SrTaNO2 (I4cm), C substituting for N, 1 in 8; r2SCAN-L; net spin moment of the cell: 1 μB; largest spin moment on one atom: 0.318 μB
V2GaC (P63/mmc), Fe substituting for V, 25% Fe; r²SCAN; lattice constant a: 2.919 Å; lattice constant c: 12.51 Å; mean distance from the doped site to its 3 nearest neighbours: 1.973 Å; change in volume per atom: -2.090 %
cubic ZnFe₄W (F4̄3m, cubic), Au substituting for Fe, site fraction 1/16; PBEsol; substitution energy: 1.58 eV
Zr2ZnIn (I4/mmm), (100) surface, 6.5 Å film; HSE06; computed band gap: 0.00 eV